{"formula": "melt-quenched amorphous Ge₂₁Si₅Te₇₄", "xc": "r2SCAN+D3", "remark": "a learned potential made the glass", "energy of formation per atom [eV/atom]": 0.057}
{"formula": "melt-quenched amorphous (SiO₂)₀.₈₆₄(Y₂O₃)₀.₀₈(Al₂O₃)₀.₀₅₇", "xc": "r2SCAN meta-GGA", "remark": "a learned potential made the glass", "energy of formation per atom [eV/atom]": -3.038}
{"formula": "melt-quenched amorphous As₁₅S₈₅", "xc": "r2SCAN+D3", "remark": "a learned potential made the glass", "energy of formation per atom [eV/atom]": 0.020}
{"formula": "melt-quenched amorphous (SrO)₀.₅₁₆(SiO₂)₀.₄₃₂(Y₂O₃)₀.₀₅₃", "xc": "r2SCAN meta-GGA", "remark": "a learned potential made the glass", "energy of formation per atom [eV/atom]": -3.246}
{"formula": "amorphous Si71Y13Al9Ti7 oxynitride with 5% N", "xc": "r2SCAN meta-GGA", "remark": "a learned potential made the glass", "energy of formation per atom [eV/atom]": -2.927}
{"formula": "melt-quenched amorphous Si₁₂As₇Sb₁₀Te₇₁", "xc": "r2SCAN+D3", "remark": "a learned potential made the glass", "energy of formation per atom [eV/atom]": 0.048}
{"formula": "melt-quenched amorphous Si₀.₆₄Al₀.₃₁Y₀.₀₅O₁.₃₉₂N₀.₂₈₅", "xc": "r2SCAN meta-GGA", "remark": "a learned potential made the glass", "energy of formation per atom [eV/atom]": -2.645}
{"formula": "melt-quenched amorphous Si₀.₈₅Mg₀.₁Y₀.₀₅O₁.₁₄₁N₀.₄₈₉", "xc": "r2SCAN meta-GGA", "remark": "a learned potential made the glass", "energy of formation per atom [eV/atom]": -2.310}
{"formula": "melt-quenched amorphous Al₀.₅₇Si₀.₄₃O₁.₁₂₃N₀.₃₉₅", "xc": "r2SCAN meta-GGA", "remark": "a learned potential made the glass", "energy of formation per atom [eV/atom]": -2.470}
{"formula": "melt-quenched amorphous Ga₁₁Sb₂₁Se₆₈", "xc": "r2SCAN+D3", "remark": "a learned potential made the glass", "energy of formation per atom [eV/atom]": -0.237}
{"formula": "melt-quenched amorphous Si₀.₄₁Ta₀.₃₆Mg₀.₂₃O₁.₇₅₂N₀.₁₃₂", "xc": "r2SCAN meta-GGA", "remark": "a learned potential made the glass", "energy of formation per atom [eV/atom]": -2.781}
{"formula": "melt-quenched amorphous Si₀.₆₇Sr₀.₁₆Ta₀.₁Ti₀.₀₇O₁.₃₀₅N₀.₃₉", "xc": "r2SCAN meta-GGA", "remark": "a learned potential made the glass", "energy of formation per atom [eV/atom]": -2.531}
{"formula": "amorphous Al40Y37Si23 oxide", "xc": "r2SCAN meta-GGA", "remark": "a learned potential made the glass", "energy of formation per atom [eV/atom]": -3.345}
{"formula": "amorphous Ge36Sb19Te45", "xc": "r2SCAN+D3", "remark": "a learned potential made the glass", "energy of formation per atom [eV/atom]": 0.055}
{"formula": "melt-quenched amorphous Si₀.₉₅Sc₀.₀₅O₁.₁₃₆N₀.₅₅₉", "xc": "r2SCAN meta-GGA", "remark": "a learned potential made the glass", "energy of formation per atom [eV/atom]": -2.212}
{"formula": "melt-quenched amorphous Si₁₆As₂₃Sb₁₂Te₄₄.₁Se₄.₉", "xc": "r2SCAN+D3", "remark": "a learned potential made the glass", "energy of formation per atom [eV/atom]": 0.012}
{"formula": "amorphous Sb18Te82", "xc": "r2SCAN+D3", "remark": "a learned potential made the glass", "energy of formation per atom [eV/atom]": 0.043}
{"formula": "melt-quenched amorphous (SiO₂)₀.₇₃₇(Al₂O₃)₀.₁₇(MgO)₀.₀₉₄", "xc": "r2SCAN meta-GGA", "remark": "a learned potential made the glass", "energy of formation per atom [eV/atom]": -2.959}
{"formula": "melt-quenched amorphous Ga₇Ge₂₁Te₂₉.₅S₄₂.₅", "xc": "r2SCAN+D3", "remark": "a learned potential made the glass", "energy of formation per atom [eV/atom]": -0.220}
{"formula": "melt-quenched amorphous Si₀.₄₇Al₀.₄₆Ti₀.₀₇O₁.₄₉₃N₀.₁₈₅", "xc": "r2SCAN meta-GGA", "remark": "a learned potential made the glass", "energy of formation per atom [eV/atom]": -2.777}
{"formula": "amorphous Si–Ti–O (31.7 at.% Si, 1.7 at.% Ti and 66.7 at.% O)", "xc": "r2SCAN meta-GGA", "remark": "a learned potential made the glass", "energy of formation per atom [eV/atom]": -2.934}
{"formula": "melt-quenched amorphous Si₀.₅Y₀.₃₅Al₀.₁₅O₁.₅₂₄N₀.₁₅₁", "xc": "r2SCAN meta-GGA", "remark": "a learned potential made the glass", "energy of formation per atom [eV/atom]": -3.067}
{"formula": "melt-quenched amorphous Si₀.₆₄Y₀.₃Ti₀.₀₆O₀.₉₂₅N₀.₆₁₇", "xc": "r2SCAN meta-GGA", "remark": "a learned potential made the glass", "energy of formation per atom [eV/atom]": -2.392}
{"formula": "melt-quenched amorphous (SiO₂)₀.₆₆₇(Al₂O₃)₀.₁₉(SrO)₀.₁₄₃", "xc": "r2SCAN meta-GGA", "remark": "a learned potential made the glass", "energy of formation per atom [eV/atom]": -3.048}